DFT results

Formula, Symmetry, Case, Method, Result
OsIrAl2, Fm-3m, -, r²SCAN, volume 13.4 Å³ per atom
orthorhombic BiSb3O4Br4, #38, -, r2SCAN+rVV10, E_form -1.16 eV atom⁻¹
triclinic Cd16RuSi15N32, #1, -, HSE, theoretical band-gap energy 1.54 eV
anorpiment (As2S3), P-1, Hg on As's site, "the study of a defect (r2SCAN+rVV10, against HSE06's band edges, with one trapped carrier's self-interaction removed)", mid-gap defect formation energy in the most favourable chemical-potential limit 0.91 eV